r2SCAN gives a neutral Ti-on-Pt antisite in TiPt2Ga in Pmmn (32-atom cell, from the pure elements) a formation energy E_f of 0.83 eV.
HSE06+D3(BJ) gives a neutral Sn-on-Ti antisite in HfTiSnS6 in P3m1 (36-atom cell, from the pure elements) (remark: doubtful: it includes the strain energy of another functional's geometry) a formation energy E_f of 2.99 eV.
PBEsol gives a neutral C interstitial in americium in I4/mmm, tetragonal (vs. pure elements, 32 atoms/cell) a formation energy E_f of 0.69 eV.
r2SCAN gives a neutral Ga-site vacancy in MnRuFeGa in R3m, rhombohedral (vs. pure elements, 32 atoms/cell) a formation energy E_f of 2.77 eV.